{"formula": "a-InGaZnO₄ (cooling rate 3 K/ps)", "case": "O atom (bonded to 3 In and 1 Ga; 3.97 Å from the defect) at interstitial H (charge -1; as H on metal; nearest metals In at 1.8 Å, Zn at 2.5 Å, Ga at 2.9 Å, In at 3.1 Å and Ga at 3.1 Å)", "xc": "r²SCAN", "remark": "such values missed their lab check; a learned potential made the glass; usually not the lowest form at this charge; includes a lasting rearrangement of the glass", "nuclear quadrupole coupling constant C_Q of ¹⁷O [MHz]": 2.36, "asymmetry parameter η of the electric field gradient tensor": 0.59}